Crystal & System & Method & Remark & Surface reaction energy ΔE, each adsorbate in its own cell [eV] \\
\hline
reaction Ru(PhEt)(chd)* + O* → Ru(cyclo[C(CH2CH2)CHCHCHCHCH])(chd)* + OH* on Ru(10-15) & PhEt: ethylbenzene, chd: 1,3-cyclohexadiene & RPBE//rev-vdW-DF2 & this method puts whole depositions too far uphill; a bond is so stretched that an adsorbate may be little more than its pieces & 0.75 \\